When Au6Rh2Ti in Immm, no. 71 is calculated with r²SCAN (remark: doubtful: the cell and its end members may not have kept one structure), the energy of mixing from TiRh8 and TiAu8 in the I4/mmm structure is 8.368 meV/atom.
When Au5Rh3Ti in Imm2, no. 44 is calculated with r²SCAN (remark: doubtful), the energy of mixing from TiRh8 and TiAu8 in the I4/mmm structure is -0.772 meV/atom.